Q: What does LDA+U give for SnSrHfTiO6 (Pmm2, No. 25) (remark: doubtful)?
A: The average electron effective mass is 0.81 m_e.